Computed values

amorphous In-Ga-Zn oxide (In:Ga:Zn = 3:1:2), In atom (bonded to 5 O at 2.06 to 2.19 Å), defect-free, quenched sample 1 / LAK on r²SCAN geometries (remark: such values missed their lab check, which had only other elements; a learned potential made the glass) / ¹¹⁵In NMR quadrupolar coupling parameter C_Q: 129 MHz
scandium monogermanide (ScGe) (#63), monocrystalline with (111) top facet, current flow in the plane of that facet and normal to [11̄0], zero surface specularity / r²SCAN + a Boltzmann size-effect model (remark: not checked against measurements; its bulk resistivity comes from a calculation that missed its lab check) / resistivity of a 5 nm wide square wire at 295 K: 88.9 μΩ cm / resistivity of a 10 nm wide square wire at 295 K: 61.8 μΩ cm / resistivity of a 20 nm wide square wire at 295 K: 48.0 μΩ cm
adlayer of CuCp on Al-terminated θ-CuAl2(001), 1.46 nm² of surface per periodic cell / rev-vdW-DF2 / work function at a coverage of 0.7 per nm²: 3.98 eV / q_Bader per adsorbate (average, 0.7 nm⁻²): -1.10 e / work function at a coverage of 1.4 per nm²: 3.98 eV / q_Bader per adsorbate (average, 1.4 nm⁻²): -1.08 e / work function at a coverage of 2.1 per nm²: 3.99 eV / q_Bader per adsorbate (average, 2.1 nm⁻²): -1.06 e
α-cristobalite SiO2(101) with 4.9 single silanols per nm², reaction O-H* + HfCp(NMe2)3 → O-Hf(C5H5)(NMe2)2* + HNMe2 (first ligand exchange), 1.63 nm² cell / RPBE//r²SCAN+rVV10 (remark: not checked against measurements) / pre-reaction adsorption energy, negative when bound: 0.19 eV / reaction energy from separated reactants to separated products: -0.75 eV / best-site reaction energy including product desorption, from separated reactants to separated products (best of the sites found): -0.83 eV / reaction energy from separated reactants to adsorbed products, before desorption: -0.14 eV / energy required to desorb the gaseous product: -0.62 eV